Calculated properties

Calculations on TaW<sub>7</sub> (P4/mmm, no. 123) with PET-MAD, in a cluster expansion on structures that the potential relaxed and DFT didn't yield an antisite fraction at 1000 K from an MLIP-based cluster expansion of 87.5 % and an ordering energy from an MLIP-based cluster expansion of 3 meV per atom.